Simulation summary

Within LAK + Landauer transport, asymmetric high-angle grain boundary in bcc Mo, Σ33 (2̄ 1̄3 5)/(3̄ 3̄ 2), 33.6°, with interstitial C impurity (site ranked 48 of 76 from the most stable by a learned potential, 0.72 solute atoms per nm²) (remark: the same calculation in r2SCAN missed its lab check on pure metals' clean boundaries) is found to have a specific resistance added to the clean boundary's of 0.083 fΩ m², a specific resistance of 0.970 fΩ m², a mean electron reflection probability (incident from the (-2 -13 5) grain) of 53.4 %, a mean electron reflection probability (incident from the (-3 -3 2) grain) of 53.0 % and a Landauer conductance per area of 0.5488 ×10¹⁵ S/m².